According to PBEsol, an open step edge running parallel to [11$\bar{2}$] on Ti-terminated (111) terraces of titanium nitride (TiN) (space group No. 225) (unreconstructed single-layer step, (243) vicinal, 8.9 Å terraces, lowest-energy PBEsol edge termination at midway chemical potentials, least-coordinated atom Ti with 3 neighbours, 1 excess N per period relative to bulk and terraces, N atom with 5 neighbours within 2.53 Å) has an outward displacement from the bulk site (normal to the vicinal surface) of 0.06 Å and a mean change in its bond lengths from the bulk of -2.1 %.

According to r2SCAN, the (10-14) surface of SiC (space group P63mc) (4H polytype, 16.5 Å slab, relaxed in the 1×1 cell, cut between atomic planes 0.16 Å apart, with Si outermost on one side and C on the other, on the side cut with Si outermost, for the C atom 0.48 Å below the outermost atom) (remark: may depend on the slab's thickness) has an outward displacement from the bulk site of -0.06 Å, a lateral displacement from the bulk site of 0.00 Å, a Bader charge of -2.65 e, a shortest C-Si distance of 1.754 Å and an atomic magnetic moment of 0.00 μB.

According to PBEsol, the step edge parallel to [01$\bar{1}$] (vicinal tilt toward (111)) between (211) terraces of tungsten (W) (space group No. 229) (unreconstructed monolayer-high step modeled by a (433) vicinal slab with 6.4 Å terraces, at the W site having 10 neighbors within a radius of 3.28 Å) has an outward displacement from the bulk site (normal to the vicinal surface) of -0.07 Å, a mean change in its bond lengths from the bulk of -1.8 % and a centre of its occupied d states (relative to the Fermi level) of -2.61 eV.

According to PBEsol, a kink in the [1$\bar{1}$1]-oriented step on the (110) surface of nickel monoaluminide (NiAl) (space group No. 221) (no reconstruction, vicinal (6 5 $\bar{2}$) cell with kinks every 8.3 Å along the step and 7.7 Å terraces, kink holding 0.5 more Al atoms than bulk plus terraces, mean over Al with coordination number 10 at a 2.98 Å cutoff) has an outward displacement from the bulk site (normal to the vicinal surface) of 0.10 Å and a mean change in its bond lengths from the bulk of 0.8 %.

According to r2SCAN, the (0001) surface of ZnO (space group P63mc) (wurtzite structure, 20.9 Å slab, relaxed in the 1×1 cell, cut between atomic planes 1.98 Å apart, with Zn outermost on one side and O on the other, on the side cut with Zn outermost, for the outermost Zn atom) (remark: may depend on the slab's thickness) has an outward displacement from the bulk site of -0.11 Å, a lateral displacement from the bulk site of 0.00 Å, a Bader charge of 1.06 e and a shortest Zn-O distance of 1.925 Å.

According to r2SCAN, the (110) surface of diplatinum silicide (Pt$_{2}$Si) (space group No. 139) (16.7 Å slab cleaved between layers 1.39 Å apart to expose Pt and Si on opposite faces, positions optimized in the 1×1 cell, silicon lying 1.24 Å below the highest atom of the platinum face) has an outward displacement from the bulk site of 0.13 Å, a lateral displacement from the bulk site of 0.00 Å, a Bader charge of 1.70 e and a shortest Si-Pt distance of 2.387 Å.

At the r2SCAN level, the (110) surface of nickel monosilicide (NiSi) (space group No. 62) (MnP-type structure, axes b < a < c, 16.8 Å slab, relaxed in the 1×1 cell, a corrugated cut whose sides interlock by 0.40 Å, with Si outermost on both sides, for the Ni atom 0.46 Å below the outermost atom) shows an outward displacement from the bulk site of -0.23 Å, a lateral displacement from the bulk site of 0.21 Å, a Bader charge of -0.55 e and a shortest Ni-Si distance of 2.197 Å.

At the r2SCAN level, the (0001) surface of vanadium aluminum carbide (V$_{2}$AlC) (space group No. 194) (MAX-phase structure, 26.2 Å slab, relaxed in the 1×1 cell, cut between atomic planes 2.15 Å apart, with V outermost on one side and Al on the other, on the side cut with Al outermost, for the V atom 2.15 Å below the outermost atom) (remark: r2SCAN probably overstates the clean faces' magnetism) shows an outward displacement from the bulk site of 0.00 Å, a lateral displacement from the bulk site of 0.00 Å, a Bader charge of 1.02 e, a shortest V-C distance of 2.007 Å and an atomic magnetic moment of 0.00 μB.